## GeN4Si2 (Pm), C_{N} defect (site 3 of 8), 6.25% C doping
WC results
M_tot per cell: 1 μB
maximum atom-resolved spin moment: 0.688 μB

## S3Sb4SeTe2, neutral V_{Te} defect (6-fold site) in a sheet, 20-atom supercell
PBEsol+D3 results
remark: doubtful
M_tot per cell: 0.187 μB
maximum atom-resolved spin moment: 0.036 μB